First-principles data

| formula | space group | method | result |
|---|---|---|---|
| W2Mn2LaSr3O12 | No. 1 | r2SCAN+U | energy offset ΔE to the next same-spin valence band 0.40 eV |
| UInHgCl6 | No. 163 | r2SCAN+rVV10 | energy offset ΔE to the next same-spin valence band 0.00 eV |
| PdNi3Mg3O8 | No. 166 | r2SCAN+U | energy offset ΔE to the next same-spin valence band 0.00 eV |
| Ra2YOsO6 | Fm-3m | DFT-r2SCAN | energy offset ΔE to the next same-spin valence band 0.30 eV |
| Cr3NiLi3S8 | No. 166 | DFT-r2SCAN | energy offset ΔE to the next same-spin valence band 0.00 eV |
| CrAsO4 | I41md | r2SCAN+U | energy offset ΔE to the next same-spin valence band 0.13 eV |
| CoNaF3 | No. 62 | r2SCAN+U | energy offset ΔE to the next same-spin valence band 0.00 eV |
| MnFeP2O8 | No. 11 | r2SCAN+U | energy offset ΔE to the next same-spin valence band 0.01 eV |
| MgMn2Fe2(PO4)4 | Pm | r2SCAN+U | energy offset ΔE to the next same-spin valence band 0.58 eV |
| NaYbNiWO6 | P21 | r2SCAN+U | energy offset ΔE to the next same-spin valence band 0.00 eV |
| UB12H12 | No. 159 | DFT-r2SCAN | energy offset ΔE to the next same-spin valence band 0.03 eV |
| RuSr2O5 | No. 62 | DFT-r2SCAN | energy offset ΔE to the next same-spin valence band 0.00 eV |
| Cs2Cu3ZrF12 | P21/m | DFT-r2SCAN | energy offset ΔE to the next same-spin valence band 0.00 eV; splitting between the highest spin-up and highest spin-down valence states 0.21 eV |
| GdLiO2 | No. 62 | DFT-r2SCAN | energy offset ΔE to the next same-spin valence band 0.00 eV |
| IrCs4O5 | No. 79 | DFT-r2SCAN | energy offset ΔE to the next same-spin valence band 0.00 eV |
| Mn2Na3SbO6 | No. 12 | r2SCAN+U | energy offset ΔE to the next same-spin valence band 0.01 eV |
| MnCa5S6 | No. 12 | DFT-r2SCAN | energy offset ΔE to the next same-spin valence band 0.00 eV |
| Ce2I3Cl2 | No. 12 | r2SCAN+U | energy offset ΔE to the next same-spin valence band 0.87 eV |
| PuMgKBr6 | No. 163 | r2SCAN+rVV10 | energy offset ΔE to the next same-spin valence band 0.00 eV; splitting between the highest spin-up and highest spin-down valence states 1.77 eV |
| MnCs2I4 | No. 11 | r2SCAN+U+rVV10 | energy offset ΔE to the next same-spin valence band 0.01 eV |
| PuCuNaTe3 | No. 63 | r2SCAN+rVV10 | energy offset ΔE to the next same-spin valence band 0.02 eV |
| CaV5O7 | P21/m | r2SCAN+U | energy offset ΔE to the next same-spin valence band 0.00 eV |
| MnBiSrSbO6 | No. 7 | r2SCAN+U | energy offset ΔE to the next same-spin valence band 0.00 eV |
| Mn2OsC6N6 | No. 162 | DFT-r2SCAN | energy offset ΔE to the next same-spin valence band 0.00 eV |
| K2NaNpSe4 | P2/m | r2SCAN+rVV10 | energy offset ΔE to the next same-spin valence band 0.11 eV |
| Eu5B3O9Cl | No. 20 | DFT-r2SCAN | energy offset ΔE to the next same-spin valence band 0.00 eV |
| Rb2NiO2 | I4/mmm | r2SCAN+U | energy offset ΔE to the next same-spin valence band 0.00 eV |
| IrAg3O4 | No. 91 | DFT-r2SCAN | energy offset ΔE to the next same-spin valence band 0.00 eV |
| Al3Fe2Y3O12 garnet | - | r2SCAN+U | energy offset ΔE to the next same-spin valence band 0.00 eV |
| FrCmS2 | No. 166 | r2SCAN+rVV10 | energy offset ΔE to the next same-spin valence band 0.01 eV |
| MnGe3I8 | No. 166 | r2SCAN+U+rVV10 | energy offset ΔE to the next same-spin valence band 0.00 eV |
| Cs2NpO10S2 | No. 14 | DFT-r2SCAN | energy offset ΔE to the next same-spin valence band 0.00 eV; splitting between the highest spin-up and highest spin-down valence states 0.62 eV |